rev-vdW-DF2 run on adsorbed CH2CHCHCH2 on Ir(211) (remark: this method missed its lab check) finished: adsorption energy (negative values indicate binding) = -3.38 eV, ΔE_form (ref. CH4(g) and H2(g)) = 1.39 eV